Formula & Symmetry & Theory & Elastic stiffness constant C44 [GPa] & Elastic stiffness constant C55 [GPa] & Elastic stiffness constant C66 [GPa] \\
\hline
Y3InS6 & Cmc21 & r2SCAN meta-GGA & 25.2 & 25.6 & 22.1 \\